Simulation summary

Q: What does r2SCAN give for tetragonal Be2Ir2Lu (I4/mmm)?
A: The volume is 14.5 Å³ per atom.

Q: What does HSE06 give for tetragonal Na4Se4Si (P-421c)?
A: The computed least direct gap is 3.00 eV.

Q: What does r2SCAN give for triclinic CaMoO7W (P1)?
A: The density is 5.42 g/cm³, the energy above competing phases is 55 meV/atom and the cohesive energy is 6.08 eV/atom.

Task: estimate the PBE result for SnTa2O6 (C2/c).
Answer: density 7.94 g/cm³, energy above competing phases -29 meV/atom and cohesive energy 6.76 eV/atom

Task: estimate the r2SCAN result for cubic CaO4Y2 (Fd-3m).
Answer: computed band gap 4.80 eV

Task: estimate the PBEsol, for the best-conducting or the mean polarisation result for cubic BiPd6Pm (Fm-3m) (wavelength: 633, thickness: 10).
Answer: energy of the lowest plasmon for the best-conducting or the mean polarisation 9.37 eV

Task: estimate the a learned potential, which relaxed it where DFT didn't result for orthorhombic CsI3Sn (Pnma).
Answer: volume, as a learned potential alone relaxes it 42.58 Å³ per atom, formation energy, as a learned potential alone relaxes it -0.996 eV per atom and energy above rivals, as a learned potential alone relaxes it 73 meV per atom

Q: What does r2SCAN give for orthorhombic Al2Ca2O5 (Ima2)?
A: The density is 3.50 g/cm³ and the cohesive energy is 6.15 eV/atom.
In experiments on it, the density is 3.481 g/cm³ (X-ray density).

Q: What does r²SCAN+U+rVV10 give for orthorhombic CoI2 (Pna21)?
A: The formation energy is -0.27 eV per atom.
In experiments on CoI2 (CdI2 type, P-3m1), the formation enthalpy is -21 kcal/mol (298 K).

Q: What does r²SCAN+rVV10 give for orthorhombic Br9Cs2In2Rb5 (Amm2)?
A: The net magnetic moment is 0.00 μB per atom.

Q: What does PBE give for rhombohedral B2C2V3 (R-3m)?
A: The density is 5.54 g/cm³, the energy above competing phases is 83 meV/atom, the cohesive energy is 6.89 eV/atom and the states at Fermi level is 0.44 per eV per atom.

Q: What does PBE give for trigonal Cs2I6Th (P-3m1)?
A: The volume is 52.3 Å³ per atom.